DFT results

bare Pnma-NiSi(010) (shortest cell edge along b), surface Ni atom (bonded to 4 Si, and to 2 C of the adsorbate; 0.2 Å above the adsorbate-free surface's top heavy atom) beside reacted MgCp2 (split into C5H5Mg (on Ni) and C5H5 (on Ni and Si)), coverage 0.89 per nm²; r2SCAN ΔSCF on r2SCAN+rVV10 geometries (remark: its lab check passed, but had no case like this; the thin slab distorts; the surface is metastable, as it has a lower form; its calibration, in a metal, may not carry over; other products may be lower); core-level Ni 2p3/2 binding energy (from the Fermi level, calibrated to one measured line): 853.11 eV
bare NiAl (110) substrate, surface Ni atom (bonded to 6 Al and 4 Ni, and to C of the adsorbate; 0.1 Å above the adsorbate-free surface's top heavy atom) beside intact adsorbed Co(CO)3(NO), coverage 1.08 per nm²; PBEsol ΔSCF on r2SCAN+rVV10 geometries (remark: its lab check passed, but had no case like this); core-level Ni 2p3/2 binding energy (from the Fermi level, calibrated to one measured line): 853.16 eV; core-level Ni 2p3/2 binding-energy shift (relative to the substrate's own line): 0.29 eV